{"formula": "(101)-oriented Ni2La3P2N3 surface", "sg": "I4/mmm", "case": "terminated by a half-occupied layer of N, with La and Ni beneath", "xc": "r2SCAN", "tensile surface stress τ averaged over in-plane directions [N/m]": -0.2}
{"formula": "(311)-oriented rock salt MgSe surface", "case": "terminated by a half-occupied layer of Se, with Mg beneath", "xc": "r2SCAN", "tensile surface stress τ averaged over in-plane directions [N/m]": 0.4}
{"formula": "(10-14)-oriented GdTlTe2 surface", "sg": "R-3m", "case": "Te-terminated, with TlGd beneath", "xc": "r²SCAN+rVV10", "tensile surface stress τ averaged over in-plane directions [N/m]": 0.3}
{"formula": "(201)-oriented Fe2GdBaO5 surface", "sg": "Pmma", "case": "terminated by a half-occupied layer of Ba, with 2 O beneath", "xc": "r²SCAN+U", "tensile surface stress τ averaged over in-plane directions [N/m]": 2.1}
{"formula": "(100)-oriented Mn4Nb5P4 surface", "sg": "I4/m", "case": "terminated by a half-occupied layer of Nb, with a half-occupied layer of P, a half-occupied layer of Nb and Nb beneath", "xc": "r2SCAN", "tensile surface stress τ averaged over in-plane directions [N/m]": 0.8}
{"formula": "(110)-oriented Sc11Si10 surface", "sg": "I4/mmm", "case": "terminated by a half-occupied layer of Si, with 2 Si and ScSi2 beneath", "xc": "r2SCAN", "tensile surface stress τ averaged over in-plane directions [N/m]": 1.8}
{"formula": "(0001)-oriented Cr2N surface", "sg": "P-31m", "case": "terminated by a half-occupied layer of N, with Cr beneath", "xc": "r2SCAN", "tensile surface stress τ averaged over in-plane directions [N/m]": -0.4}
{"formula": "BiOSe", "sg": "I4/mmm", "case": "(103) surface, ending in half a plane of Bi over OSe", "xc": "r2SCAN", "tensile surface stress τ averaged over in-plane directions [N/m]": 1.6}
{"formula": "BaZn2Si2", "sg": "I4/mmm", "case": "(103) surface, ending in Zn over Si", "xc": "r2SCAN", "tensile surface stress τ averaged over in-plane directions [N/m]": 1.6}
{"formula": "MnN", "sg": "Pmmn", "case": "(001) surface, ending in Mn over N", "xc": "r2SCAN", "tensile surface stress τ averaged over in-plane directions [N/m]": -0.4}
{"formula": "Ag2Ga", "sg": "P-62m", "case": "(10-10) surface, ending in half a plane of Ag2Ga over Ag", "xc": "r2SCAN", "tensile surface stress τ averaged over in-plane directions [N/m]": 1.1}
{"formula": "β-TeO2", "sg": "Pbca", "case": "(106) surface, ending in 0.5 O (out of TeO) over Te0.5O0.5 (out of TeO2), half a plane of O, 0.5 O (out of TeO2), 0.5 Te (out of TeO), half a plane of TeO, half a plane of TeO2, half a plane of O, half a plane of O, half a plane of TeO2, half a plane of TeO, Te0.5O (out of TeO), TeO1.5 (out of TeO2), O, half a plane of O, Te0.5O1.5 (out of TeO2), TeO0.5 (out of TeO) and TeO", "xc": "r²SCAN+rVV10", "tensile surface stress τ averaged over in-plane directions [N/m]": 0.4}
{"formula": "GaAl3Sb4", "sg": "P-43m", "case": "(210) surface, ending in half a plane of GaAl over 2 Sb", "xc": "r²SCAN+rVV10", "tensile surface stress τ averaged over in-plane directions [N/m]": 1.3}
{"formula": "Sc3SnC", "sg": "Pm-3m", "case": "(111) surface, ending in half a plane of C over Sc3Sn", "xc": "r2SCAN", "tensile surface stress τ averaged over in-plane directions [N/m]": 0.6}
{"formula": "(101)-oriented MgBaGe surface", "sg": "P4/nmm", "case": "Ba-terminated, with Mg beneath", "xc": "r2SCAN", "tensile surface stress τ averaged over in-plane directions [N/m]": 1.1}
{"formula": "(110)-oriented Zn2SiO5 surface", "sg": "Imm2", "case": "terminated by a half-occupied layer of O, with ZnO beneath", "xc": "r2SCAN", "tensile surface stress τ averaged over in-plane directions [N/m]": -0.3}
{"formula": "(121)-oriented ordered SrTe0.75S0.25 surface", "sg": "P2/c", "case": "Sr-terminated, with Sr2Te3S beneath", "xc": "r²SCAN+rVV10", "tensile surface stress τ averaged over in-plane directions [N/m]": 0.7}
{"formula": "Zr5Si3N", "sg": "P63/mcm", "case": "(11-22) surface, ending in Si over 2 Zr", "xc": "r2SCAN", "tensile surface stress τ averaged over in-plane directions [N/m]": 1.7}
{"formula": "(-111)-oriented PdNi7Si8 surface", "sg": "P-1", "case": "NiPdSi2-terminated, with 2 Ni beneath", "xc": "r2SCAN", "tensile surface stress τ averaged over in-plane directions [N/m]": 1.7}
{"formula": "(001)-oriented TaZrSb surface", "sg": "I4/mmm", "case": "Zr-terminated, with Sb beneath", "xc": "r2SCAN", "tensile surface stress τ averaged over in-plane directions [N/m]": -0.4}
{"formula": "(10-10)-oriented hexagonal CdTe surface", "case": "CdTe-terminated, with CdTe beneath", "xc": "r²SCAN+rVV10", "tensile surface stress τ averaged over in-plane directions [N/m]": 0.2}
{"formula": "(100)-oriented Fe21Mn2B6 surface", "sg": "Fm-3m", "case": "terminated by a half-occupied layer of Mn, with B beneath", "xc": "r2SCAN", "tensile surface stress τ averaged over in-plane directions [N/m]": 2.1}
{"formula": "(111)-oriented cubic K2SiF6 surface", "case": "K-terminated, with 3 F beneath", "xc": "r2SCAN", "tensile surface stress τ averaged over in-plane directions [N/m]": 0.3}
{"formula": "YPt2", "sg": "Fd-3m", "case": "(110) surface, ending in half a plane of Pt over YPt", "xc": "r2SCAN", "tensile surface stress τ averaged over in-plane directions [N/m]": 0.5}
{"formula": "(001)-oriented CuLi2O2 surface", "sg": "C2/m", "case": "Li-terminated, with O beneath", "xc": "r2SCAN", "tensile surface stress τ averaged over in-plane directions [N/m]": 1.4}
{"formula": "(011)-oriented Cu2Lu surface", "sg": "Imma", "case": "LuCu-terminated, with Cu beneath", "xc": "r2SCAN", "tensile surface stress τ averaged over in-plane directions [N/m]": 0.7}
{"formula": "Ti4GeSi7", "sg": "P-1", "case": "(110) surface, ending in Ge (out of TiGe) over Ti (out of TiGe) and Si", "xc": "r2SCAN", "tensile surface stress τ averaged over in-plane directions [N/m]": 2.4}
{"formula": "Ba2RhO4", "sg": "I4/mmm", "case": "(001) surface, ending in O over Ba", "xc": "r2SCAN", "tensile surface stress τ averaged over in-plane directions [N/m]": 1.2}
{"formula": "CaV3Sb4", "sg": "Fmmm", "case": "(011) surface, ending in Sb over Sb", "xc": "r2SCAN", "tensile surface stress τ averaged over in-plane directions [N/m]": 0.4}
{"formula": "(010)-oriented UBaO4 surface", "sg": "Pbcm", "case": "terminated by a half-occupied layer of O, with Ba beneath", "xc": "r2SCAN", "tensile surface stress τ averaged over in-plane directions [N/m]": 0.1}
{"formula": "(011)-oriented MgFeC2O6 surface", "sg": "P-1", "case": "terminated by 2 O, with MgFeC2O2 beneath", "xc": "r²SCAN+U", "tensile surface stress τ averaged over in-plane directions [N/m]": 1.2}
{"formula": "(110)-oriented SnIn2Se surface", "sg": "I-42d", "case": "SnIn2Se-terminated, with SnIn2Se beneath", "xc": "r²SCAN+rVV10", "tensile surface stress τ averaged over in-plane directions [N/m]": 0.6}